When a Ga atom (bonded to 4 O; 2.86 Å from the defect) at an O vacancy holding one H (charge +1; as H on metal; the missing O was bonded to 3 In and 1 Ga; nearest metals In at 2.0 Å, In at 2.2 Å, In at 2.3 Å, Ga at 2.9 Å and In at 3.7 Å) in a-InGaO (In:Ga = 3:1) is calculated with LAK on r²SCAN geometries (remark: such values missed their lab check; a learned potential made the glass), the quadrupole coupling C_Q of ⁷¹Ga is 13.3 MHz. We ran HSE06 on r²SCAN geometries on a Ga atom (bonded to 5 O; 2.33 Å from the defect) at interstitial H (charge +1; as a hydroxyl; nearest metals Ga at 2.3 Å, Zn at 2.5 Å, In at 2.6 Å, In at 2.9 Å and Ga at 2.9 Å) in amorphous mixed oxide of indium, gallium and zinc in the atomic proportions 1:3:6 (remark: such values missed their lab check; a learned potential made the glass) and found that its quadrupole coupling C_Q of ⁷¹Ga is 15.0 MHz. When a Ga atom (bonded to 5 O at 1.86 to 1.97 Å) in amorphous Ga2O3 (defect-free, quenched sample 3) is calculated with r²SCAN with semicore states (remark: such values missed their lab check; a learned potential made the glass), the quadrupole coupling C_Q of ⁷¹Ga is 18.0 MHz. When a Ga atom (bonded to 5 O; 3.24 Å from the defect) at interstitial H (charge -1; as a hydroxyl; nearest metals Ga at 2.4 Å, Ga at 2.4 Å, Zn at 2.5 Å, In at 3.1 Å and In at 3.2 Å) in InGaZnO4 quenched into the amorphous state at 3 K ps⁻¹ is calculated with HSE06 on r²SCAN geometries (remark: such values missed their lab check; a learned potential made the glass; metals trap two of the electrons, and in HSE06 such forms are almost never as stable as charge +1; includes a lasting rearrangement of the glass), the quadrupole coupling C_Q of ⁷¹Ga is 20.9 MHz. We ran r²SCAN on a Ga atom (bonded to 4 O; 3.53 Å from the defect) at an O vacancy holding two H (charge +2; as one H on metal and a hydroxyl; the missing O was bonded to 3 Ga; nearest metals Ga at 1.6 Å, Ga at 2.0 Å, Ga at 2.3 Å, Zn at 3.1 Å and Ga at 3.2 Å) in a-GaZnO (Ga:Zn = 2:1) (remark: such values missed their lab check; a learned potential made the glass) and found that its quadrupole coupling C_Q of ⁷¹Ga is 22.6 MHz and its field-gradient asymmetry η is 0.83. We ran HSE06 on r²SCAN geometries on a Ga atom (bonded to 4 O at 1.82 to 1.87 Å) (the higher in coupling of 2 such) in amorphous mixed oxide of indium, gallium and zinc in the atomic proportions 1:2:1 (pristine, quenched model 3) (remark: such values missed their lab check; a learned potential made the glass) and found that its quadrupole coupling C_Q of ⁷¹Ga is 7.3 MHz. We ran LAK on r²SCAN geometries on a Ga atom (bonded to 4 O; 2.73 Å from the defect) at interstitial H (charge -1; as a hydroxyl; nearest metals Zn at 2.4 Å, Zn at 2.4 Å, In at 2.7 Å, In at 2.7 Å and Ga at 2.7 Å) in amorphous mixed oxide of indium, gallium and zinc in the atomic proportions 5:1:3 (remark: such values missed their lab check; a learned potential made the glass; it may ionize in a larger cell; metals trap two of the electrons, and in HSE06 such forms are almost never as stable as charge +1; the sign means little, as η is near 1) and found that its quadrupole coupling C_Q of ⁷¹Ga is 14.0 MHz. We ran r²SCAN on a Ga atom (bonded to 4 O; 3.47 Å from the defect) at an O vacancy holding one H (charge -1; as H on metal; the missing O was bonded to 3 Ga; nearest metals Ga at 1.5 Å, Ga at 1.7 Å, Ga at 1.9 Å, Ga at 3.3 Å and Ga at 3.5 Å) in a-GaZnO (Ga:Zn = 5:1) (remark: such values missed their lab check; a learned potential made the glass; metals trap two of the electrons, and in HSE06 such forms are almost never as stable as charge +1) and found that its quadrupole coupling C_Q of ⁷¹Ga is -18.5 MHz and its field-gradient asymmetry η is 0.32. When a Ga atom (bonded to 4 O; 3.43 Å from the defect) at an O vacancy holding two H (charge 0; as two H on metals; the missing O was bonded to 1 In and 2 Ga; nearest metals Ga at 1.9 Å, Ga at 2.0 Å, In at 2.2 Å, In at 3.5 Å and Ga at 3.7 Å) in a-InGaO (In:Ga = 1:1) is calculated with r²SCAN (remark: such values missed their lab check; a learned potential made the glass), the quadrupole coupling C_Q of ⁷¹Ga is -14.6 MHz and the field-gradient asymmetry η is 0.77. When a Ga atom (bonded to 5 O; 3.43 Å from the defect) at an O vacancy (charge +2; the missing O was bonded to 3 In and 1 Zn; nearest metals In at 2.4 Å, In at 2.4 Å, In at 2.5 Å, Zn at 2.5 Å and Zn at 3.2 Å) in amorphous mixed oxide of indium, gallium and zinc in the atomic proportions 4:1:1 is calculated with r²SCAN (remark: such values missed their lab check; a learned potential made the glass; the sign means little, as η is near 1), the quadrupole coupling C_Q of ⁷¹Ga is -12.2 MHz and the field-gradient asymmetry η is 0.96. When a Ga atom (bonded to 4 O; 3.69 Å from the defect) at an O vacancy (charge 0; the missing O was bonded to 2 Ga and 1 Zn; nearest metals Ga at 1.5 Å, Ga at 1.8 Å, Ga at 3.2 Å, Zn at 3.3 Å and Zn at 3.4 Å) in amorphous mixed oxide of indium, gallium and zinc in the atomic proportions 1:1:2 is calculated with HSE06 on r²SCAN geometries (remark: such values missed their lab check; a learned potential made the glass; includes a lasting rearrangement of the glass), the quadrupole coupling C_Q of ⁷¹Ga is 12.6 MHz. We ran r²SCAN with semicore states on a Ga atom (bonded to 5 O at 1.83 to 2.18 Å) in amorphous mixed oxide of indium, gallium and zinc in the atomic proportions 1:4:1 (pristine, quenched model 1) (remark: such values missed their lab check; a learned potential made the glass) and found that its quadrupole coupling C_Q of ⁷¹Ga is -26.2 MHz. We ran r²SCAN with semicore states on a Ga atom (bonded to 4 O at 1.79 to 1.89 Å) in a-GaZnO (Ga:Zn = 1:1) (pristine, quenched model 1) (remark: such values missed their lab check; a learned potential made the glass; the sign means little, as η is near 1) and found that its quadrupole coupling C_Q of ⁷¹Ga is -20.9 MHz. We ran r²SCAN on a Ga atom (bonded to 4 O; 4.00 Å from the defect) at interstitial H (charge +1; as a hydroxyl; nearest metals Ga at 2.3 Å, Zn at 2.5 Å, In at 2.5 Å, Ga at 2.6 Å and Zn at 2.9 Å) in amorphous mixed oxide of indium, gallium and zinc in the atomic proportions 2:1:2 (remark: such values missed their lab check; a learned potential made the glass) and found that its quadrupole coupling C_Q of ⁷¹Ga is 18.2 MHz and its field-gradient asymmetry η is 0.59. When a Ga atom (bonded to 4 O; 3.45 Å from the defect) at an O vacancy holding one H (charge +1; as H on metal; the missing O was bonded to 1 In, 1 Ga and 2 Zn; nearest metals Ga at 1.8 Å, Zn at 1.9 Å, In at 2.4 Å, Zn at 2.6 Å and Ga at 3.6 Å) in amorphous mixed oxide of indium, gallium and zinc in the atomic proportions 1:3:2 is calculated with r²SCAN (remark: such values missed their lab check; a learned potential made the glass), the quadrupole coupling C_Q of ⁷¹Ga is 19.8 MHz and the field-gradient asymmetry η is 0.64. We ran r²SCAN on a Ga atom (bonded to 4 O at 1.85 to 1.89 Å) in amorphous mixed oxide of indium, gallium and zinc in the atomic proportions 3:1:1 (pristine, quenched model 4) (remark: such values missed their lab check; a learned potential made the glass) and found that its quadrupole coupling C_Q of ⁷¹Ga is 27.6 MHz and its field-gradient asymmetry η is 0.57.